[HISS] W on Ga's site near the interface of amorphous Al2O3 on β-Ga2O3(-201), depth 7.0 Å in β-Ga₂O₃ (from interface 1) (remark: one site in one model): (+3/+2) defect level above EV of β-Ga₂O₃ = 2.25 eV, (+2/+1) defect level above EV of β-Ga₂O₃ = 3.41 eV, (+1/0) defect level above EV of β-Ga₂O₃ = 4.61 eV
[r2SCAN with semicore states] a-InGaZnO (In:Ga:Zn = 3:1:1), O atom (bonded to 2 In and 2 Zn at 1.94 to 2.40 Å), melt-quench model no. 8, without defects (remark: such values missed their lab check; a learned potential made the glass): ¹⁷O quadrupolar coupling constant C_Q = 2.96 MHz